First-principles data

Within PBE+D3(BJ), ZrReS4 (P-6m2) (constrained to the MoReS4 lattice) is found to have an average nearest-neighbor distance of 2.443 Å and a mean distance d_avg of the 6 nearest atoms from the Zr site of 2.492 Å.
CaF2-type CoSi2 (-1.2% biaxial strain parallel to (001)) was studied in CHGNet 0.3.0 (machine-learned potential), where its frequency of the lowest Γ-point optical mode (negative values denote imaginary frequencies) equals 59.10 cm-1.
ZnSiO3 (C2/m) (under uniaxial strain of +3% in the [010] direction, other dimensions fixed) was studied in DFT (r2SCAN) (remark: without LO-TO splitting), where its highest phonon wavenumber at q = 0 (without LO–TO splitting) equals 908 cm-1.
NiAs-type MoN (ε_[0001] = -3%, uniaxial) was studied in DFT-PBE, where its ⟨ε⊥⟩ equals 0.925 %.
HfSi4CGe4 (R3m) (2.5 GPa) was studied in DFT (r2SCAN), where its average DOS within approximately ±0.2 eV of the Fermi level equals 0.437 states/eV per atom.
Within DFT-PBEsol, half-Heusler TiNiSi (-3.6% (110) biaxial strain, out-of-plane dimension fixed) is found to have a calculated electronic band gap of 0.71 eV.
Within PBE+U, Ag2NiV2F14 (C2/m) is found to have a ΔEf of -2.37 eV atom⁻¹.
Within DFT-PBEsol, a free-standing 2D crystal of ZnSn5O6 (remark: doubtful) is found to have an electron affinity χ of 2.51 eV.
ordered Mg0.75Cd0.25S0.75Se0.25 (Amm2) was studied in DFT-PBE, where its volume per atom equals 24.7 Å³/atom.
Co10NiCu (P3m1) was studied in EAM (force field), where its frequency of the lowest Γ-point optical mode (negative values denote imaginary frequencies) equals 34.87 cm-1.
Within DFT-PBE, Li2TaNbO6 (R3) is found to have a calculated electronic band gap of 3.53 eV.
Within DFT (r2SCAN), ordered Mg0.125Cd0.5Zn0.375O (Pm) (ε_[001] = +2.4%, uniaxial) is found to have a hole effective mass (harmonic mean over directions) of 0.452 m_0, a total energy per atom referenced to zero strain of 2.050 meV atom⁻¹ and a stress along the uniaxial loading direction (positive for tension) of 2.070 GPa.
Within DFT-PBEsol, CoPdCu (P-3m1) is found to have a volume per atom of 12.3 Å³/atom.
Within PW91, RuCoIr2Si8 (P2/m) is found to have an average DOS within approximately ±0.4 eV of the Fermi level of 0.437 states/eV per atom.
antifluorite Li2Se (Fm-3m) was studied in DFT-PBE, where its calculated electronic band gap equals 2.98 eV.
ordered Hf0.5Zr0.5Se2 (P-4m2) (3 GPa) was studied in DFT-PBEsol (remark: doubtful: the gap is so narrow that the bands may be crossed or inverted), where its calculated electronic band gap equals 0.10 eV.